Calculated properties

aqueous [Bi(C3H4N2)(H2O)7]³⁺, dodecahedral, singlet, ligand bound by 1 ring N, protonated at ring N; ligand, in any protonation state: pyrazole; B3LYP-D4/C-PCM with 12 explicit outer waters; mean length of the bonds between Bi and the ligand's endocyclic N: 2.470 Å; mean Bi–O(water) bond distance: 2.557 Å; no. of H-bonds donated to outer H₂O: 14; total number of HBs accepted from the outer solvating waters: 4
aqueous [Bi(C6H5N3)(H2O)7]³⁺, dodecahedral, singlet, ligand bound by 1 ring N, protonated at ring N; ligand, in any protonation state: benzotriazole; B3LYP-D4/C-PCM with 12 explicit outer waters; mean length of the bonds between Bi and the ligand's endocyclic N: 2.596 Å; mean Bi–O(water) bond distance: 2.537 Å; no. of H-bonds donated to outer H₂O: 12; total number of HBs accepted from the outer solvating waters: 5